Calculated properties

| formula | symmetry | method | volume per atom [Å^3/atom] |
|---|---|---|---|
| Pb$_8$ThTi$_7$O$_{32}$ | Fmm2 | HSE06 hybrid DFT | 12.4 |
| NiBi$_3$ | Pnma | r2SCAN+rVV10 | 26.1 |
| Hf$_2$TiSe$_4$ | C2/m | r2SCAN+rVV10 | 21.2 |
| Zr$_4$InGe$_7$ | I-4m2 | r2SCAN meta-GGA | 18.7 |
| antiperovskite La$_3$SnC | - | r2SCAN meta-GGA | 28.5 |
| Ni4Au2Si7 | C2/m | r2SCAN+rVV10 | 13.7 |
| Y$_7$ScV$_8$O$_{32}$ | I-4 | r2SCANh | 11.5 |
| ZrTiN | Pmmn | r2SCAN meta-GGA | 14.4 |
| Ag2CdSiSeS3 | P1 | r2SCAN meta-GGA | 23.1 |
| IrSi3P3 | P1 | r2SCAN+rVV10 | 16.6 |
| TiRh4In3 | I4/mmm | r2SCAN meta-GGA | 16.0 |
| Y6GaSe5 | C2/m | r2SCANh | 24.4 |
| Pr2NBr2Cl | Ibam | r2SCAN+rVV10 | 25.1 |
| Li$_3$Mn$_3$Ti$_2$O$_{10}$ | P-1 | r2SCAN+U | 10.3 |
| Ho$_2$Hg$_3$Pb$_3$ | Pmmm | r2SCAN meta-GGA | 25.5 |
| FeCr$_4$Sn$_3$(PO$_4$)$_8$ | Cm | r2SCAN+U | 11.8 |
| AgZnInTe$_3$ | I-42d | HSE06 hybrid DFT | 32.4 |
| Mg$_7$PtV$_8$O$_{16}$ | P-1 | HSE06 hybrid DFT | 9.8 |
| Fe$_5$Ir | Cmmm | r2SCAN meta-GGA | 12.4 |
| SmNiSb$_2$ | P4/nmm | r2SCAN+rVV10 | 22.6 |
| Hg4CdTe4Se | I-4 | r2SCAN+rVV10 | 33.5 |
| La$_{23}$PtAl$_{72}$ | P-6m2 | r2SCAN meta-GGA | 22.1 |
| Sr3Cu2In3 | C2/m | r2SCAN meta-GGA | 28.1 |
| Cu2BeSiTe4 | I-4 | HSE06 hybrid DFT | 25.2 |
| Bi$_{16}$CrTi$_{15}$O$_{56}$ | P-1 | r2SCAN meta-GGA | 12.8 |
| Ta$_2$VSe$_2$S$_4$ | C2/m | r2SCAN+rVV10 | 20.7 |
| Ca$_2$Hf$_3$O$_8$ | C2/m | HSE06 hybrid DFT | 14.2 |
| Mg$_3$ScO$_4$ | Pm-3m | r2SCAN meta-GGA | 10.0 |
| Hg$_2$Cd$_3$SeS$_4$ | I-4m2 | r2SCAN+rVV10 | 25.9 |
| Sr$_4$Al$_6$O$_{12}$S | I-43m | r2SCAN meta-GGA | 17.3 |
| NpRh$_3$Zn$_2$ | P-3m1 | r2SCAN meta-GGA | 15.4 |
| Zr$_4$C$_3$N | R-3m | DFT (PBEsol) | 12.5 |